Simulation summary

thermal Ir ALD on Ir(211) using (MeCp)Ir(COD) followed by O3 and then H2, doses: 10 Pa for 2 s then 100 Pa for 10 s then 100 Pa for 10 s, with 5 s purges, cod: 1,5-cyclooctadiene | a mean-field microkinetic model on rev-vdW-DF2 (worse than guessing on published processes) (remark: this model missed its lab check; every site acts as a step edge in the model; the precursor already loosens a ligand as it lands; the model has no sink for the precursor's carbon, so any that stays limits growth; by-products leave only because the model's crowding weakens their binding; self-limited growth) | net Ir loading per cycle at T = 200 °C: 1.7 atoms/nm² | net Ir loading per cycle at T = 300 °C: 1.5 atoms/nm²